Calculated properties

hexagonal Al3 Hf2 Mg1 (#194); r2SCAN meta-GGA; density of states at the Fermi energy 0.50 per eV per atom
Cs4Ac3BiS8 (R-3m); r2SCAN+rVV10; 5f-projected electron count per Ac site in the occupied bands 0.5; occupied Ac 5f band center relative to the valence band maximum -2.19 eV; 3p-projected electron count per S site in the occupied bands 4.9; occupied S 3p band center relative to the valence band maximum -0.99 eV
tetragonal Al1 Ca2 Ni4 Si3 (#115); r2SCAN meta-GGA; real part of the dielectric constant at a wavelength of 633 nm -5.7; imaginary part of the relative permittivity at 633 nm 11
NaBaYBr6 (P-31c); r2SCAN+rVV10 shifted to the HSE06 gap; static refractive index n(0) 1.76; clamped-ion dielectric permittivity ε(∞) 3.10; index of refraction n for 589 nm light 1.80; long-wavelength birefringence 0.005; optical birefringence at 589 nm 0.005; Abbe number V_d 31
orthorhombic Bi1 Cl2 F1 (#71); HSE06 hybrid DFT; calculated minimum direct energy gap 4.05 eV; calculated band gap including spin-orbit coupling 2.76 eV; calculated smallest direct gap including spin–orbit coupling (SOC) 3.15 eV
hexagonal Al9 Rh1 Sr1 (#194); r2SCAN meta-GGA; optical absorption per unit volume of a small spherical particle in water between 400 and 700 nm 9.5 μm²/μm³; optical absorption per unit volume of a small spherical particle in water between 700 and 1350 nm 3.3 μm²/μm³
cubic Fe3 V1 (#225); r2SCAN + SOC; m_orb(V) for M ∥ a -0.026 Bohr magnetons
monoclinic Co2 Sc2 Si1 (#15); r2SCAN meta-GGA; elastic constant C46 6.6 GPa
Cu6AlSn (P-6m2); r2SCAN meta-GGA; ε_2^inter(3 eV) 12; ε_2^inter(5 eV) 6.9
hexagonal Al1 Bi2 Sc6 (#189); r2SCAN meta-GGA; net spin magnetisation including spin-orbit coupling 5.62 μB per formula unit
hexagonal Fe3 Ga1 Zr2 (#194); r2SCAN meta-GGA (remark: metallic, and in good metals electrons carry most of the heat); Pugh's ductility index (B/G) 1.76; longitudinal sound velocity 5.54 km s⁻¹; transverse wave speed c_T 3.15 km s⁻¹; average elastic wave velocity v_m 3.50 km s⁻¹; Debye temperature 421 K; minimal lattice thermal conductivity (k_min) 1.1 W/(m·K)
monoclinic Ta1 Ti3 W1 (#12); r2SCAN meta-GGA; (ρλ)_max (worst transport axis) 15.3 ×10⁻¹⁶ Ω m²
tetragonal Al2 Fe3 W1 (#123); r2SCAN meta-GGA (remark: metallic, and in good metals electrons carry most of the heat); Pugh's ductility index (B/G) 1.65; longitudinal sound velocity 5.59 km s⁻¹; transverse wave speed c_T 3.24 km s⁻¹; average elastic wave velocity v_m 3.59 km s⁻¹; Debye temperature 457 K; minimal lattice thermal conductivity (k_min) 1.2 W/(m·K)
YAgPuS4 (Imma); r2SCAN+rVV10; energy above hull (E_hull) 50 meV atom⁻¹; cohesion energy 4.99 eV/atom; mass density 5.40 g/cm3; formation energy per atom including spin-orbit coupling -1.647 eV/atom
orthorhombic Cr1 Ir1 Pt1 V1 (#47); r2SCAN meta-GGA; size of the Cr NMR quadrupolar coupling C_Q 2.07 MHz; highest zero-field quadrupole resonance frequency of the Cr nuclei 1.17 MHz
monoclinic Nb1 O8 Sb3 (#7); r2SCAN meta-GGA; elastic constant C46 0.0 GPa